Calculated properties

We ran r2SCAN on HSE06 geometries on Fe on Si's site in diamond cubic Si in Fd-3m (charge -1, spin 5/2, about Td symmetry, nucleus: Fe with 4 Si at 2.39 Å, part of the defect and with the most spin) and found that its N↑ − N↓ in the atom's Voronoi cell is 3.636 electrons.
When a phosphorus atom occupying a silicon lattice site paired with hydrogen at an interstitial site (P_Si–Hᵢ) in β-N₄Si₃ (charge +1, spin 1/2, about C1 symmetry, nucleus: P with 4 N at 1.65 to 1.66 Å, part of the defect, 3.11 Å from the atom with the most spin) is calculated with r2SCAN on HSE06 geometries (remark: this charge is never the stable one), the N↑ − N↓ in the atom's Voronoi cell is 0.002 electrons.
When a phosphorus atom occupying a silicon lattice site paired with a silicon monovacancy (P_Si–V_Si) in 4H-CSi (4H polytype, charge 0, spin 3/2, on the hexagonal site of Si and the quasi-cubic site of Si, about Cs symmetry, nucleus: P with 4 C at 1.75 to 1.84 Å, part of the defect, 4.91 Å from the atom with the most spin) is calculated with r2SCAN on HSE06 geometries, the N↑ − N↓ in the atom's Voronoi cell is 0.008 electrons.
When an arsenic atom occupying a silicon lattice site paired with a silicon monovacancy (As_Si–V_Si) in α-quartz O₂Si in P3₂21 (charge 0, spin 1/2, about C1 symmetry, nucleus: Si with 4 O at 1.60 to 1.69 Å, 2.44 Å from the atom with the most spin) is calculated with DD-PBE0 on HSE06 geometries, the N↑ − N↓ in the atom's Voronoi cell is 0.003 electrons.
We ran DD-PBE0 on HSE06 geometries on a zirconium atom occupying a hafnium lattice site (Zr_Hf) in monoclinic HfO₂ in P2₁/c (charge -1, spin 1/2, about C1 symmetry, nucleus: Hf with 7 O at 2.06 to 2.25 Å, 3.41 Å from the atom with the most spin) and found that its N↑ − N↓ in the atom's Voronoi cell is 0.028 electrons.
When a hafnium monovacancy (V_Hf) in zircon-type HfO₄Si (charge +1, spin 1/2, about C1 symmetry, nucleus: Hf with 8 O at 2.05 to 2.38 Å, 2.34 Å from the atom with the most spin) is calculated with HSE (remark: the state is in doubt), the N↑ − N↓ in the atom's Voronoi cell is -0.010 electrons, the N_p↑ − N_p↓ in the atom's PAW sphere is -0.001 electrons and the N_d↑ − N_d↓ in the atom's PAW sphere is -0.009 electrons.